When Ti-doped Σ7 (321)[-111] symmetric tilt grain boundary in fcc Ir (1 solute atom per 0.83 nm²) is calculated with RPBE (remark: only its sign in r2SCAN was checked against measurements), the Rice-Wang embrittlement energy per solute atom, signed negative for embrittlers and positive for cohesion enhancers, solute at its lowest-energy site on either fracture surface is -0.30 eV. When the reaction O-H* + HfCp(NMe2)3 → O-Hf(NMe2)3* + CpH (HfCp(NMe2)3 = (cyclopentadienyl)tris(dimethylamido)hafnium) on a-Si2N2O surface with 1.7 NH2 nm⁻², 3.4 OH nm⁻² and 3.4 NH nm⁻² (1.18 nm² periodic slab, gas held at 10 Pa) is calculated with transition-state theory on HSE06-D3(BJ)//r²SCAN+rVV10 (remark: r2SCAN+rVV10 missed its lab check on sticking probabilities; its edge-sharing tetrahedra may be unusually reactive; one patch of a glass that a learned potential made; the slab has a lower form; with estimated vibrations), the lg(k/s⁻¹) for the reaction starting from the adsorbed state, 250 °C is 3.4. We ran optB88-vdW//rev-vdW-DF2 on the elementary step TiF4* → TiF3* + F* at the N/Ti-terminated (100) surface of TiN (remark: this method puts whole depositions too far uphill) and found that its reaction energy with each species adsorbed separately is 1.21 eV. When ZrO2:Ba (3.12 cat%) in the monoclinic P21/c phase with compensating V_O on 1.56% of sites (on a (001) polar-phase template at +3% epitaxial strain, in its own energetically favored orientation, one Zr31BaO63 quasirandom configuration) is calculated with PBEsol (remark: not checked against measurements), the calculated E_gap (counting any defect levels) is 3.62 eV. We ran optB88-vdW//r²SCAN+rVV10 on SiHCl3 adsorbed on amorphous SiO2 surface with an OH density of 4.1 nm⁻² (lateral cell area: 1.45 nm²) (remark: not checked against measurements; one patch of a glass that a learned potential made; the slab has a lower form) and found that its energy of molecular adsorption, with negative values meaning bound is -0.82 eV. When charge-compensated Al/Si co-doped polar orthorhombic Hf0.5Zr0.5O2 (Pca2_1) with Al on 6.25% and Si on 3.12% of cation sites and vacancies on 1.56% of O sites (unstressed, one Zr15Hf14Al2SiO63 special quasi-random structure, single-domain, long axis labelled 1, positive 3 along the polarization relative to the fluorite parent phase) is calculated with LDA (remark: not checked against measurements; uncertain, as one strain is very soft), the piezoelectric charge constant d33 is -2.5 pm/V, the piezoelectric charge constant d31 is -1.8 pm/V, the piezoelectric charge constant d32 is -3.1 pm/V, the piezoelectric charge constant d15 is -10.1 pm/V and the piezoelectric charge constant d24 is 12.3 pm/V. When w-AlN with 6.25% Zr and 2.08% compensating vacancies on the cation sublattice ((0001) growth plane, -2% biaxial strain, one quasi-random Al44Zr3N48 simulation cell, free of domain walls) is calculated with LDA (remark: not checked against measurements), the piezoelectric stress coefficient e33 is 2.18 C/m2, the piezoelectric stress coefficient e31 is -0.83 C/m2, the piezoelectric stress coefficient e15 is -0.48 C/m2 and the e31,f is -1.61 C/m2. We ran HSE06 on r²SCAN geometries on an O atom (bonded to 1 In and 3 Zn; 3.82 Å from the defect) at an O vacancy holding two H (charge +2; as one H on metal and a hydroxyl; the missing O was bonded to 3 In and 1 Zn; nearest metals Zn at 2.1 Å, In at 2.1 Å, In at 2.2 Å, In at 2.7 Å and Zn at 2.8 Å) in amorphous In-Zn mixed oxide with a molar In-to-Zn ratio of 1:3 (remark: such values missed their lab check; a learned potential made the glass) and found that its NQCC C_Q for ¹⁷O is 2.14 MHz.